[La(C2H3O2)2(H2O)5]+ in aqueous media, distorted capped square antiprismatic, singlet, ligand bound by 4 carboxyl O; ligand, in any protonation state: acetate by B3LYP-D4/C-PCM with no outer waters => length of the O–H bond to the most positive H atom 0.970 Å, vibrational ZPE 567.8 kJ mol⁻¹, number of atoms coordinated to La 9
amorphous In-Ga oxide (In:Ga = 1:5), Ga atom (bonded to 5 O; 3.95 Å from the defect) (the higher in coupling of 2 such) at an O vacancy holding one H (charge -1; as H on metal; the missing O was bonded to 3 Ga; nearest metals Ga at 1.8 Å, Ga at 1.8 Å, Ga at 2.6 Å, Ga at 3.4 Å and Ga at 3.5 Å) by HSE06 on r²SCAN geometries (remark: such values missed their lab check; a learned potential made the glass; metals trap two of the electrons, and in HSE06 such forms are almost never as stable as charge +1; includes a lasting rearrangement of the glass) => nuclear quadrupole coupling constant C_Q of ⁷¹Ga -12.7 MHz
regular near-interface Si–Si bond in SiO2/Si0.5Ge0.5(001) (Si0.5Ge0.5 pseudomorphic to Si), 1.6 Å into the Si0.5Ge0.5 from interface 1, total charge 0, reaction: Si-Si + NH3 → Si-NH2 + H-Si by r²SCAN+rVV10 + transition-state theory with a kT/h prefactor (remark: one path at one site in one model; an end point may not be fully relaxed; not checked against measurements) => log10 of the reverse-reaction rate per second with zero-point vibrational energy correction, 125 °C -7.8, log10 of the reverse-reaction rate per second with zero-point vibrational energy correction, 400 °C 0.9
hexagonal gallium mononitride, Sn_Ga-V_Ga associate, charge +1, spin 3/2, about Cs symmetry, nucleus: Sn with 4 N at 1.99 to 2.08 Å, part of the defect, 4.67 Å from the atom with the most spin by DD-PBE0 on HSE06 geometries (remark: the ground state is unsure; the isotropic part lacks core polarization) => isotropic component of the tin-119 hyperfine tensor 17.9 MHz, ¹¹⁹Sn dipolar hyperfine coupling T (A∥ = a_iso + 2T) 0.72 MHz